Calculated properties

| crystal | case | theory | remark | solute segregation energy to the energetically preferred site from a substitutional site in bulk CuAl2 (negative if bound) [eV] |
|---|---|---|---|---|
| Al on the Cu site at the (101)[010] symmetric tilt grain boundary in θ-CuAl2 | one antisite per 0.92 nm² of boundary area | RPBE | not checked against measurements; a lower structure of the clean boundary exists | -0.01 |